Computed values

r²SCAN predicts that La₂NiGaSi₂ [Pmm2, no. 25] has a mean surface energy of the equilibrium shape of 1.13 J/m², a flatness of the equilibrium shape of 1.024, an elongation of the equilibrium shape of 1.04, a sphericity of the equilibrium shape of 0.91 and a formation energy of a 5 nm particle of -0.614 eV per atom.
r²SCAN gives CuNi₃O₆ [P1̄, no. 2] a mean surface energy of the equilibrium shape of 0.979 J/m², a share of the equilibrium shape on its main form of face of 28 %, a flatness of the equilibrium shape of 1.15 and a formation energy of a 5 nm particle of -0.858 eV per atom.
PBEsol predicts that Ti₃Se₄ [P6₃/m, no. 176] (face: (0 0 1)) has a mean surface energy of the equilibrium shape of 0.79 J/m², a flatness of the equilibrium shape of 1, an elongation of the equilibrium shape of 1.06, a sphericity of the equilibrium shape of 0.95, a formation energy of a 5 nm particle of -1.147 eV per atom and a share of the equilibrium shape on {001} of 0.0 %.
r2SCAN+rVV10 predicts that Sb₃AsTe₃ [R3m, no. 160] has a mean surface energy of the equilibrium shape of 0.35 J/m², a share of the equilibrium shape on its main form of face of 37 %, a flatness of the equilibrium shape of 1.8, an elongation of the equilibrium shape of 1, a sphericity of the equilibrium shape of 0.875 and a formation energy of a 5 nm particle of 0.025 eV per atom.
r²SCAN gives Sc₂VTe₄ [C2/m, no. 12] a mean surface energy of the equilibrium shape of 0.45 J/m², a share of the equilibrium shape on its main form of face of 44 %, a flatness of the equilibrium shape of 1.563, an elongation of the equilibrium shape of 1.07, a sphericity of the equilibrium shape of 0.84 and a formation energy of a 5 nm particle of -1.109 eV per atom.
r²SCAN predicts that CsAg₃Se₂ [C2/m, no. 12] has a mean surface energy of the equilibrium shape of 0.29 J/m², a share of the equilibrium shape on its main form of face of 27 %, a flatness of the equilibrium shape of 1.01, an elongation of the equilibrium shape of 1.24, a sphericity of the equilibrium shape of 0.91 and a formation energy of a 5 nm particle of -0.476 eV per atom.
r2SCAN+U gives La₂MgNiO₆ [C2/m, no. 12] a mean surface energy of the equilibrium shape of 1.46 J/m², a share of the equilibrium shape on its main form of face of 34 %, a flatness of the equilibrium shape of 1.13, an elongation of the equilibrium shape of 1.01, a sphericity of the equilibrium shape of 0.93 and a formation energy of a 5 nm particle of -2.694 eV per atom.
r²SCAN predicts that TiNb₆Mo₃ [C2/m, no. 12] has a mean surface energy of the equilibrium shape of 2.50 J/m², a flatness of the equilibrium shape of 1.01, an elongation of the equilibrium shape of 1.01, a sphericity of the equilibrium shape of 0.95 and a formation energy of a 5 nm particle of 0.274 eV per atom.
r²SCAN predicts that delta′-Ti₂N has a mean surface energy of the equilibrium shape of 2.177 J/m², a share of the equilibrium shape on its main form of face of 54 %, a flatness of the equilibrium shape of 1, an elongation of the equilibrium shape of 1.01, a sphericity of the equilibrium shape of 0.87 and a formation energy of a 5 nm particle of -1.205 eV per atom.
r2SCAN+rVV10 gives LiSn₄Te₅ [C2/m, no. 12] a mean surface energy of the equilibrium shape of 0.38 J/m², a share of the equilibrium shape on its main form of face of 21 %, a flatness of the equilibrium shape of 1.01, an elongation of the equilibrium shape of 1.01, a sphericity of the equilibrium shape of 0.93 and a formation energy of a 5 nm particle of -0.311 eV per atom.
r2SCAN+rVV10 gives Ca₂Zn₃Ga₅ [P4̄m2, no. 115] a mean surface energy of the equilibrium shape of 1.156 J/m², a share of the equilibrium shape on its main form of face of 37 %, a flatness of the equilibrium shape of 1, an elongation of the equilibrium shape of 1.05, a sphericity of the equilibrium shape of 0.95 and a formation energy of a 5 nm particle of -0.260 eV per atom.
r²SCAN predicts that Pd₂CdAl [Fm3̄m, no. 225] has a mean surface energy of the equilibrium shape of 1.169 J/m², a flatness of the equilibrium shape of 1, an elongation of the equilibrium shape of 1, a sphericity of the equilibrium shape of 0.92 and a formation energy of a 5 nm particle of -0.468 eV per atom.
PBEsol predicts that Ni6Zn3In [P21/m] has a mean surface energy of the equilibrium shape of 1.74 J/m², a share of the equilibrium shape on its main form of face of 32 %, a flatness of the equilibrium shape of 1.05, an elongation of the equilibrium shape of 1, a sphericity of the equilibrium shape of 0.93 and a formation energy of a 5 nm particle of -0.014 eV per atom.
r2SCAN+rVV10 predicts that Sc₃Se [Pnma, no. 62] has a mean surface energy of the equilibrium shape of 1.31 J/m², a share of the equilibrium shape on its main form of face of 15 %, a flatness of the equilibrium shape of 1.005, an elongation of the equilibrium shape of 1.04, a sphericity of the equilibrium shape of 0.97 and a formation energy of a 5 nm particle of -0.696 eV per atom.
PBEsol predicts that ZrFeP [Pnma, no. 62] has a mean surface energy of the equilibrium shape of 2.35 J/m², a share of the equilibrium shape on its main form of face of 25.8 %, a flatness of the equilibrium shape of 1.02, an elongation of the equilibrium shape of 1.09, a sphericity of the equilibrium shape of 0.96 and a formation energy of a 5 nm particle of -0.943 eV per atom.
r2SCAN+rVV10 gives Ta₅Re₃ [P4/mmm, no. 123] a mean surface energy of the equilibrium shape of 3.72 J/m², a flatness of the equilibrium shape of 1.02, an elongation of the equilibrium shape of 1, a sphericity of the equilibrium shape of 0.96 and a formation energy of a 5 nm particle of 0.038 eV per atom.
PBEsol gives β-SnB₄O₇ a mean surface energy of the equilibrium shape of 0.73 J/m², a flatness of the equilibrium shape of 1.077 and a formation energy of a 5 nm particle of -2.253 eV per atom.
r2SCAN+rVV10 predicts that DyBiSe₃ [Pnma, no. 62] has a mean surface energy of the equilibrium shape of 0.49 J/m², a share of the equilibrium shape on its main form of face of 37 %, a flatness of the equilibrium shape of 1.06, an elongation of the equilibrium shape of 1.49, a sphericity of the equilibrium shape of 0.88 and a formation energy of a 5 nm particle of -1.156 eV per atom.
r2SCAN+rVV10 predicts that SmTaB4 [Pbam] has a mean surface energy of the equilibrium shape of 2.65 J/m², a share of the equilibrium shape on its main form of face of 28 %, a flatness of the equilibrium shape of 1.03, an elongation of the equilibrium shape of 1.05, a sphericity of the equilibrium shape of 0.95 and a formation energy of a 5 nm particle of -0.439 eV per atom.
r²SCAN predicts that TiCu₃Al [P2₁/m, no. 11] has a mean surface energy of the equilibrium shape of 1.728 J/m², a share of the equilibrium shape on its main form of face of 14 %, a flatness of the equilibrium shape of 1.1, an elongation of the equilibrium shape of 1.05, a sphericity of the equilibrium shape of 0.95 and a formation energy of a 5 nm particle of 0.001 eV per atom.
r2SCAN+rVV10 predicts that Sc2InSe [P63/mmc] (face: (1 0 5)) has a mean surface energy of the equilibrium shape of 1.02 J/m², a share of the equilibrium shape on its main form of face of 50 %, a flatness of the equilibrium shape of 1, an elongation of the equilibrium shape of 1.6, a sphericity of the equilibrium shape of 0.92 and a formation energy of a 5 nm particle of -0.965 eV per atom.
r²SCAN predicts that Y2ScPt [Pnma] (face: (0 1 0)) has a mean surface energy of the equilibrium shape of 1.22 J/m², a share of the equilibrium shape on its main form of face of 14 %, a flatness of the equilibrium shape of 1.02, an elongation of the equilibrium shape of 1, a sphericity of the equilibrium shape of 0.98 and a formation energy of a 5 nm particle of -0.497 eV per atom.
r²SCAN predicts that Ti₂S₃ [C2/m, no. 12] has a mean surface energy of the equilibrium shape of 0.50 J/m², a share of the equilibrium shape on its main form of face of 50 %, a flatness of the equilibrium shape of 1, an elongation of the equilibrium shape of 1.03, a sphericity of the equilibrium shape of 0.85 and a formation energy of a 5 nm particle of -1.542 eV per atom.
r²SCAN gives Ta₅Mo₂ [I4/mmm, no. 139] a mean surface energy of the equilibrium shape of 2.80 J/m², a flatness of the equilibrium shape of 1, an elongation of the equilibrium shape of 1, a sphericity of the equilibrium shape of 0.95 and a formation energy of a 5 nm particle of 0.255 eV per atom.
r²SCAN predicts that Ba6Ga2O8(O2) [I4/m] has a mean surface energy of the equilibrium shape of 0.50 J/m², a share of the equilibrium shape on its main form of face of 86 %, a flatness of the equilibrium shape of 1, an elongation of the equilibrium shape of 1.12, a sphericity of the equilibrium shape of 0.87 and a formation energy of a 5 nm particle of -2.468 eV per atom.
PBEsol predicts that Zn3Mo2O9 [P21/m] has a mean surface energy of the equilibrium shape of 0.41 J/m², a share of the equilibrium shape on its main form of face of 31 %, a flatness of the equilibrium shape of 1.208, an elongation of the equilibrium shape of 1.05, a sphericity of the equilibrium shape of 0.85 and a formation energy of a 5 nm particle of -1.726 eV per atom.
r²SCAN predicts that MgZr₂In₅ [P4/mmm, no. 123] has a mean surface energy of the equilibrium shape of 0.74 J/m², a flatness of the equilibrium shape of 1, an elongation of the equilibrium shape of 1.03, a sphericity of the equilibrium shape of 0.89 and a formation energy of a 5 nm particle of -0.196 eV per atom.
r²SCAN gives Fe6Ga2B [Fm-3m] a mean surface energy of the equilibrium shape of 1.806 J/m², a flatness of the equilibrium shape of 1, an elongation of the equilibrium shape of 1, a sphericity of the equilibrium shape of 0.97 and a formation energy of a 5 nm particle of 0.147 eV per atom.
r²SCAN gives Fe₈Ga [R3̄, no. 148] a mean surface energy of the equilibrium shape of 2.38 J/m², a flatness of the equilibrium shape of 1, an elongation of the equilibrium shape of 1.01, a sphericity of the equilibrium shape of 0.97 and a formation energy of a 5 nm particle of 0.155 eV per atom.
r2SCAN+rVV10 gives ZrPdCu [P4/nmm] a mean surface energy of the equilibrium shape of 2.04 J/m², a share of the equilibrium shape on its main form of face of 34 %, a flatness of the equilibrium shape of 1, an elongation of the equilibrium shape of 1.11, a sphericity of the equilibrium shape of 0.93 and a formation energy of a 5 nm particle of -0.219 eV per atom.
r2SCAN+rVV10 predicts that ordered Ba₀.₅Ca₀.₅Te₂ [I422, no. 97] has a mean surface energy of the equilibrium shape of 0.45 J/m², a flatness of the equilibrium shape of 1.16, an elongation of the equilibrium shape of 1, a sphericity of the equilibrium shape of 0.93 and a formation energy of a 5 nm particle of -1.161 eV per atom.
r²SCAN gives Hf₂CAs [P6₃/mmc, no. 194] a mean surface energy of the equilibrium shape of 1.70 J/m², a share of the equilibrium shape on its main form of face of 46 %, a flatness of the equilibrium shape of 1, an elongation of the equilibrium shape of 1.32, a sphericity of the equilibrium shape of 0.93 and a formation energy of a 5 nm particle of -0.886 eV per atom.